CuGaTe2 (copper gallium telluride) (R-3m), substitutional Co on the Cu site, substitution level 1/7; SevenNet-l3i5 (machine-learned potential); substitutional energy: -0.1 eV
CsCNS(100) surface (Pnma), 4.0 Å slab; r2SCAN; calculated minimum direct band gap: 4.952 eV
ordered Ge0.5Si0.5O2 (Cmmm); HSE06; calculated energy gap: 5.0 eV
PtGa, (110) thin film, thickness ≈ 10 Å; r2SCAN+SOC; calculated energy gap: 0.0 eV
TlI (thallium iodide) (Cmcm), ultrathin sheet, N = 3 layers; r2SCAN+rVV10; IP: 5.3 eV; vs measured: TlI (Cmcm): ionisation energy 5.6 eV (p-type)
InBr3 (indium(III) bromide) (C2/m), ultrathin sheet, N = 2 layers; LDA; effective mass of electrons: 0.52 m0
GaAlS3 (Cm), (010) surface, 5.4 Å film; PBEsol; IP: 5.9 eV
MgZn3S4 (Pmn21), (100) surface, 3.8 Å film; PBE+D3(BJ); IP: 6.2 eV
WMoN (P2/m); MACE-MPA-0 (machine-learned potential); volume: 12 Å³/atom
Si2P2S (Cmc2_1); PBEsol; calculated minimum direct band gap: 1.326 eV
α-copper gallium oxide(11-20) surface, 7.4 Å slab; CHGNet 0.3.0 (machine-learned potential); specific surface energy: 0.6 J/m²
NaScZn4As4 (P-1); PBEsol; a-axis length: 4.048 Å; unit-cell parameter b: 6.664 Å; c: 7.075 Å
TiTa2 (P-3m1), (0001) surface, 14.1 Å film; SevenNet-0 (machine-learned potential); specific surface energy: 2.6 J/m²
rhombohedral gallium fluoride; PBEsol; calculated energy gap: 4.5 eV; vs measured: band gap 9.8 eV
2H-cesium nickel fluoride, neutral Ni vacancy, supercell size: 30 atoms; PBE; net magnetic moment of the simulation cell (spin only): 12 Bohr magnetons; maximum spin magnetic moment on a single atom: 1.919 Bohr magnetons
HfNbAlC (P-3m1), substitutional B on the C site (next to 6 Nb), substitution level 1/8; r2SCAN; D(E) averaged from about 0.4 eV below to about 0.4 eV above E_F: 0.321 states/eV per atom
Fe3Co (Immm); PET-OMat-S (machine-learned potential); volume: 12 Å³/atom
ordered Cd0.25Hg0.75Te (P-43m), substitutional Ga on the Cd site, substitution level 1/4; r2SCAN; a-axis length: 6.567 Å; ⟨d_NN⟩ (dopant site, 4-fold coordination): 2.674 Å; volume change per atom: -0.397 %
MoB2 (P63/mmc), C substituting for B (site 2 of 3), 1 in 32; PBE; a-axis length: 3.013 Å; c: 14.00 Å; ⟨d_NN⟩ (dopant site, 3-fold coordination): 1.698 Å; volume change per atom: -0.322 %
InP (indium phosphide), neutral P vacancy, supercell size: 32 atoms; PBE; mean outward displacement of first-shell atoms from the defect site: -0.213 Å; maximum displacement of a host atom from its unrelaxed position: 0.213 Å
Ta2O5 (tantalum pentoxide) (Pmmn), substitutional N on the O site (site 2 of 3), 5% N-doped; PBEsol; net magnetic moment of the simulation cell (spin only): 1 Bohr magnetons; maximum spin magnetic moment on a single atom: 0.506 Bohr magnetons
1T-PtSSe; LDA; Fermi velocity averaged over the Fermi surface: 4.149 10⁵ m/s
FeSi-type OsSi (P213); PBEsol; calculated widest band gap in the vicinity of the Fermi level: 0.522 eV; calculated HOMO-LUMO energy gap ΔE_HL: 0.522 eV; vs measured: band gap 0.34 eV (direct)
B1 magnesium sulfide, neutral S self-interstitial, supercell size: 32 atoms; HSE03; calculated widest band gap in the vicinity of the Fermi level: 3.266 eV; calculated HOMO-LUMO energy gap ΔE_HL: 3.266 eV